## C2H6Hg2O6Se2 (C2/c), at 6 GPa
r2SCAN+D4 results
volume: 10.8 Å³ per atom